Calculated properties

With rVV10, we obtain for SnPt₂S₄Se₂ (No. 156) a lowest q = 0 optical phonon frequency ν_opt (minus sign if imaginary) of 25.56 cm^-1.

Calculations on ordered Ta₀.₂₅Nb₀.₇₅C (No. 221) with WC yield an atomic volume of 11.1 Å^3/atom.

With r²SCAN, we obtain for Cu₃Al₅ (No. 42) (on the lattice of Ag3Al5) an electronic density of states near the Fermi level (within about 0.2 eV) of 0.371 states/eV per atom.

With r2SCAN+rVV10, we obtain for MgPt₂Ni (No. 65) (+2.25% shear strain between [010] and [100]) a net magnetic moment μ of 0.27 μB/atom.

Calculations on ZrPd₃B (No. 221) with GAM (remark: without LO-TO splitting) yield a highest-frequency Γ mode without LO–TO splitting of 529 cm^-1.

Calculations on Mg₂PbSnS₄ (No. 25) with HSE yield a mass per unit volume of 4.766 g/cc, a mean nearest-neighbor separation of 2.642 angstrom, a lattice constant a of 3.839 angstrom, a unit-cell parameter b of 5.661 angstrom, a unit-cell parameter c of 8.060 angstrom and a mean distance d_avg of the 6 nearest atoms from the S site of 2.806 angstrom.

Calculations on KMg₄Bi₃ (No. 166) with r²SCAN yield a calculated minimum direct energy gap of 0.412 eV.

Calculations on Be2ZnSe3 (Cc) with rSCAN (remark: doubtful: it includes the strain energy of another functional's geometry) yield a ΔEf of -0.90 eV/atom.